| compound | space group | case | functional | remark | result |
|---|---|---|---|---|---|
| gaseous RhBr | - | name: rhodium monobromide | binary-encounter-Bethe (BEB) theory on G0W0 levels//ωB97X-D3(BJ) | not checked against measurements | total electron-impact ionization cross section at 10 eV 0.374 Å²; total electron-impact ionization cross section at 12 eV 1.50 Å²; total electron-impact ionization cross section at 15 eV 3.54 Å²; total electron-impact ionization cross section at 20 eV 6.13 Å²; total electron-impact ionization cross section at 30 eV 9.16 Å²; total electron-impact ionization cross section at 50 eV 11.2 Å² |
| Sb diffusion along the [12̄10] symmetric tilt boundary with a (101̄1) boundary plane in hcp Ru | - | - | PBEsol | the same calculation in r2SCAN missed its lab check | activation energy including any defect formation (along [1-210]) 3.72 eV; activation energy including any defect formation (along [10-1-2]) 4.45 eV; activation energy in the easiest direction minus the bulk's -1.29 eV; activation energy in the easiest direction minus the bulk's, plus the segregation energy -1.62 eV |
| a-In–Ga–Zn–O with cation ratio In:Ga:Zn = 2:1:3 | - | O atom (bonded to 2 In and 1 Ga at 1.89 to 2.19 Å), quenched sample no. 6, free of defects | HSE06 on r²SCAN geometries | such values missed their lab check; a learned potential made the glass | quadrupole coupling C_Q of ¹⁷O 5.70 MHz |
| 8-formula-unit SrHfO₃ perovskite supercell with 6 Sn substituted for Hf | - | one quasi-random supercell, stress: none, space group: P1̄, pseudocubic axes: a ≤ b ≤ c | r²SCAN+rVV10 | this method missed its lab check | soft-mode frequency along a 145 cm-1; soft-mode frequency along b 272 cm-1; soft-mode frequency along c 272 cm-1; soft-mode share of the ionic permittivity along a 0.27; soft-mode share of the ionic permittivity along b 0.15; soft-mode share of the ionic permittivity along c 0.19 |
| monoclinic zirconium dioxide | #14 | As_O, O site, CN = 3 (Zr), d_avg = 2.09 Å, M = 1 μB (q = +6), 0 μB (q = +5), metastable at q = +5 | HSE06 | it has rearranged away from the named sites; one charge is never the lowest (negative U); an unsure charge correction; such energies were too low in their lab check | vertical emission energy if radiative (electron capture at charge +6) 2.67 eV |
| rutile titanium dioxide | #136 | Mg_Ti, total magnetization (μB): 1 for q = -1, 0 for q = -2 | DD-r²SCAN | one charge is never the lowest (negative U); depends on the cell's size | mass-weighted displacement ΔQ between the charge states (-1/-2) 3.28 amu^½ Å; largest displacement of an atom between the charge states (-1/-2) 0.26 Å |
| monoclinic hafnia | #14 | C_O–La_Hf complex, O site, CN = 4 (Hf), d_avg = 2.20 Å, M = 0 μB (q = -1), 1 μB (q = -2), metastable at q = -1 | HSE06 | a lower electronic state was found | mass-weighted displacement ΔQ between the charge states (-1/-2) 2.59 amu^½ Å; largest displacement of an atom between the charge states (-1/-2) 0.16 Å |
| rhombohedral perovskite LAO | - | Hf_Al–V_La complex, most stable geometry for each charge state | HSEsol | rough, as the host's stress is far from linear; not checked against measurements | lowest principal value of the elastic dipole (positive if it expands the crystal) (charge -2, Fermi level at the valence band top) 12.6 eV; middle principal value of the elastic dipole (positive if it expands the crystal) (charge -2, Fermi level at the valence band top) 20.3 eV; highest principal value of the elastic dipole (positive if it expands the crystal) (charge -2, Fermi level at the valence band top) 21.7 eV |
| hafnium carbide | #225 | vacancy-mediated migration of Pt, Hf sublattice, paired with V_Hf, rich limits at the elemental references or the onset of spontaneous vacancy formation, other compounds not considered | PBEsol on r²SCAN geometries | the same calculation in r2SCAN missed its lab check; an upper bound; diffusion in real samples may be far faster | activation energy of diffusion with equilibrium vacancies (Hf-rich) 11.72 eV; activation energy of diffusion with equilibrium vacancies (C-rich) 10.50 eV |
| clean Cu(111) | - | surface Cu atom (bonded to 9 Cu, and to O of the adsorbate; 0.1 Å above the adsorbate-free surface's top heavy atom; one of 2 alike) beside intact adsorbed SiMe(OMe)3, surface concentration Γ = 1.14 nm⁻² | r²SCAN on r²SCAN+rVV10 geometries | - | Bader charge of Cu (ground state) 0.13 e; Bader charge of Cu (with the core hole, counting its charge) 0.62 e |
| reaction SiH3N(CH3)2* → N(CH3)2* + SiH3* on Si-terminated PtSi(011) (axes b < a < c) precovered with 15.8 Si per nm² | - | A = 1.58 nm² | harmonic transition-state theory on RPBE//rev-vdW-DF2 | the surface itself rearranges; the search may have missed a lower arrangement of the layer; DFT didn't follow the whole path; may be too fast, as any rise to the separated fragments isn't counted | log10 of the forward rate constant in s⁻¹ (200 °C) 8.9; log10 of the forward rate constant in s⁻¹ (300 °C) 9.5; log10 of the forward rate constant in s⁻¹ (400 °C) 9.9; log10 of the reaction probability per collision from the gas (300 °C) -10.0 |
| otherwise H-terminated Si(001)-(2×1) | - | reaction CH3* + H* → CH4(g) (recombinative desorption) at facing atoms of two dimer rows (Si-CH3 and Si-H), simulation cell of area 2.36 nm² | r²SCAN+rVV10 | its k-points omit Γ, so the gap may be too wide | highest occupied level of the slab (before the step, relative to vacuum) -5.30 eV; lowest unoccupied level of the slab (before the step, relative to vacuum) -3.32 eV; highest occupied level of the slab (after the step, with any gaseous product gone, relative to vacuum) -5.13 eV |
| Mg-Ti co-doped wurtzite AlN with 16.7% Mg and 16.7% Ti on the cation sites | - | (0001) epitaxial film, biaxial strain of +3%, alloy modelled by one Al₃₂Mg₈Ti₈N₄₈ SQS, spatially uniform P reversal passing through hexagonal BN-like layers | r²SCAN+rVV10 | - | mean travel of the anions relative to the cations 0.945 Å; effective charge of an anion over its travel -3.14 e |
| O interstitial near the Al₂O₃/GaN(0001) interface | - | 5.4 Å into the GaN from interface 2, the N face, (000-1), of GaN against Al2O3, bonded to 4 Ga at charge +2, bonded to 2 Ga + 1 N at charge 0, Fermi level at the VBM of GaN, against O2 molecules | HSE06 | one site in one model; includes a wider rearrangement of the stack; the defect moves or rebonds away from this site; not checked against measurements | formation energy (charge +2) -1.20 eV; formation energy (charge +1) 0.20 eV |
| reaction Ni(iPr-dad)2* → Ni(CH3CH(CH3)NCHCHNC(CH3)CH3)(iPr-dad)* + H* on Ni/Si-terminated NiSi(111) precovered with 2.6 H per nm² | - | 1.54 nm² cell, iPr-dad: 1,4-diisopropyl-1,4-diazabutadiene | harmonic transition-state theory on rev-vdW-DF2 | this method missed its lab check on clean surfaces' barriers; any barrier to entering the layer is left out; may be too fast, as any rise to the separated fragments isn't counted | log10 of the reaction probability per collision from the gas (300 °C, if the layer doesn't block it) 0.0 |
| Sr/Hf co-doped BaTiO₃ perovskite (2 Sr replacing Ba and 2 Hf replacing Ti per 8 f.u.) | - | one fully relaxed SQS supercell, Cm symmetry, a_pc ≤ b_pc ≤ c_pc | PBEsol | not checked against measurements; the cell is polar, so this may be a frozen ferroelectric's response; includes local shifts around the defects | ionic polarization from formal charges 21.7 μC/cm² |
| O diffusion in bulk Mo | - | - | RPBE | the same calculation in r2SCAN missed its lab check; the path in the bulk is nearly flat, and its top is unsure | migration barrier of the interstitial O 0.10 eV |
| the reaction MoNBr* + H* → MoN* + HBr* on Mo/N-terminated β-Mo2N(001) | - | - | harmonic transition-state theory on RPBE//rev-vdW-DF2 | the path's real top is probably higher; only an estimate, as no saddle converged | log10 of the forward rate constant in s⁻¹ (200 °C, per site at unit coverages) -15.2; log10 of the forward rate constant in s⁻¹ (300 °C, per site at unit coverages) -10.0; log10 of the forward rate constant in s⁻¹ (400 °C, per site at unit coverages) -6.4 |
| titanium disilicide | #70 | Sb_Si, chemical potentials bounded by the elemental phases or spontaneous vacancy formation, competing compounds not considered | RPBE on r²SCAN geometries | not checked against measurements | solution energy (Ti-rich, Sb from bulk Sb) 0.36 eV; solution energy (Si-rich, Sb from bulk Sb) 1.14 eV |
| SiH₂I₂ adsorbed on low-cristobalite SiO₂(101) with a surface F density of 4.9 nm⁻² | - | undissociated, 0.61 molecules/nm² | ωB97M-V//r²SCAN+rVV10 | not checked against measurements | adsorption energy (negative if bound) -0.50 eV |
| rutile tin dioxide | - | Au_Sn, charge -1, spin 1, about D2h symmetry, nucleus: O with 2 Sn at 2.02 Å and 1 Au at 2.13 Å, 2.13 Å from the atom with the most spin, mean of 2 alike | r²SCAN on HSE06 geometries | the ground state is unsure | quadrupole coupling eQVzz/h of ¹⁷O 7.41 MHz; net spin on the atom (in its Voronoi cell) 0.128 electrons |
| F_O defect in a-Ga-Zn-O (Ga/Zn = 1/2) | - | avg. over sites | HISS | a learned potential made the glass; not checked against measurements; some of its traps are shallow in r2SCAN, and may ionise in a larger cell | transition level below conduction band (+1/-1) -0.11 eV |
| a-In–Ga–Zn–O with cation ratio In:Ga:Zn = 1:4:1 | - | O atom (bonded to 3 Ga; 3.79 Å from the defect) at an O vacancy holding two H (charge 0; as two H on metals; the missing O was bonded to 2 Ga and 1 Zn; nearest metals Ga at 1.8 Å, Ga at 2.4 Å, Zn at 2.6 Å, Ga at 3.0 Å and Ga at 3.6 Å) | r2SCAN | not checked against measurements; a learned potential made the glass; includes a lasting rearrangement of the glass; with the core hole its sign may differ | initial-state O 1s binding-energy shift (relative to its element's mean in the defect-free film) 0.40 eV; initial-state O 1s binding-energy shift (relative to the same atom without the defect) -0.37 eV |
| (001)-oriented polar orthorhombic Hf₀.₅Zr₀.₅O₂ (space group Pca2_1) between short-circuited (110)-oriented molybdenum electrodes | - | 8 cation planes thick, ordered alloy, bcc Mo strained to fit the film, abrupt single-domain model, polarization counted from cubic fluorite, with 1/6 O removed for each outermost cation at its top interface | r²SCAN+rVV10 | not checked against measurements; such voltages were far off in lab checks, mostly with the wrong sign | built-in voltage (top electron barrier minus bottom, at zero displacement field) 0.08 V |